Computed values

compound	symmetry	method	difference between the lowest direct and fundamental band gaps (E<sub>dir</sub> − E<sub>g</sub>) in DD-r2SCANH [eV]
Ca<sub>4</sub>C<sub>3</sub>H<sub>4</sub>	C2/m, no. 12	DD-r²SCANH	0.15
TlPb2Ta3O10	Pmm2	DD-r²SCANH with spin-orbit coupling	0.63
GaSiP	Imm2, no. 44	DD-r²SCANH with spin-orbit coupling	0.49
NaSrP	P-62m	DD-r²SCANH with spin-orbit coupling	0.00
calcium zirconium borate (CaZr(BO<sub>3</sub>)<sub>2</sub>)	R-3, no. 148	DD-r²SCANH with spin-orbit coupling	0.00
Tl<sub>3</sub>(TeO<sub>3</sub>)F	R3, no. 146	DD-r²SCANH with spin-orbit coupling	0.18
LuAgS<sub>2</sub>	I4<sub>1</sub>md, no. 109	DD-r²SCANH with spin-orbit coupling	1.39
barium zincate (BaZnO<sub>2</sub>)	P3<sub>1</sub>21, no. 152	DD-r²SCANH with spin-orbit coupling	0.02